DFT results

1. Fe1 O3 Sc1 (space group Amm2, no. 38): hybrid DFT (HSE06) (remark: not the ground state; without LO-TO splitting) top zone-centre optical mode 701 cm-1